DFT-r2SCAN gives HfZr3Ni2Ge2Si2 in #8 ((010) in-plane biaxial strain of -1.5%) a strain-induced change in total energy of 5.991 meV/atom and a mean in-plane stress σ∥ (positive = tensile) of -4.116 GPa.
DFT-r2SCAN gives MgMnRu4Ga2 in P4/mmm (P4/mmm order with 67% unlike pairs) a theoretical energy band gap of 0.00 eV.